| compound | space group | theory | remark | ΔHf [eV atom⁻¹] |
|---|---|---|---|---|
| Tl2Al2SeS3 | C2/m, No. 12 | LDA | doubtful: it includes the strain energy of another functional's geometry | -0.8 |
| Ca2Cu3PdGe2P2 | C2 | LDA | doubtful: it includes the strain energy of another functional's geometry | -0.6 |
| YW4Cu3O12 | Im-3, No. 204 | optB88-vdW | doubtful: it includes the strain energy of another functional's geometry | -1.9 |
| Au5Al | P4/mmm, No. 123 | r2SCAN | - | -0.1 |
| Ge9Si2C | P3m1, No. 156 | MS-PBEl | - | 0.3 |
| Pt2PdFe3 | P3m1, No. 156 | PBEsol | - | 0.0 |
| VCrP8 | C2, No. 5 | LDA | doubtful: it includes the strain energy of another functional's geometry | -0.4 |
| CAtN | R3m | LDA | - | 0.6 |